Computed values

1. AuAlSe2 (space group Pccm, no. 49): r2SCAN+D3(BJ) hole effective mass (harmonic mean over directions) 0.335 m_e, highest zone-center phonon frequency of the computed cell 441.2 cm-1